{"formula": "CrAt3", "sg": "R-3, No. 148", "xc": "r2SCAN+rVV10", "in-plane (ab) hole effective mass [m₀]": 0.96, "hole mass parallel to the c-axis [m₀]": 1.7}
{"formula": "Sm2Cu3As3", "sg": "Pnma, No. 62", "xc": "r²SCAN", "average QTAIM charge of Sm [e]": 1.65, "average QTAIM charge of Cu [e]": 0.08, "average QTAIM charge of As [e]": -1.18}
{"formula": "BaCuGa", "sg": "P213, No. 198", "xc": "r²SCAN", "electric field gradient Vzz at Ba [×10²¹ V/m²]": -4.88, "EFG asymmetry parameter η at the Ba site": 0.00, "absolute value of eQV_zz/h at the barium nucleus [MHz]": 27.8, "Ba NQR frequency ν_NQR (highest line) [MHz]": 13.9, "electric field gradient Vzz at Cu [×10²¹ V/m²]": 6.34, "EFG asymmetry parameter η at the Cu site": 0.00}
{"formula": "C5H7N3OS", "sg": "P-1", "xc": "r2SCAN+rVV10", "E(VB) − E(VB−1) [eV]": 0.00}